First-principles data

Crystal  Symmetry  Method  High-frequency dielectric constant ε∞ (r2SCAN)
SrCa2SiH2  No. 62  DFT (r2SCAN)  10.16